Calculated properties

Q: What does r2SCAN+rVV10 give for Nb₁₀Se₃O (Amm2, #38) (remark: doubtful: it includes the strain energy of another functional's geometry)?
A: The mixing enthalpy with respect to I4/mmm Nb₅O₂ and I4/mmm Nb₅Se₂ is 60.72 meV atom⁻¹.

Task: estimate the rVV10 result for Nb₁₀SeO₃ (Amm2, #38) (remark: doubtful: the cell and its end members may not have kept one structure).
Answer: mixing enthalpy with respect to I4/mmm Nb₅O₂ and I4/mmm Nb₅Se₂ 41.19 meV atom⁻¹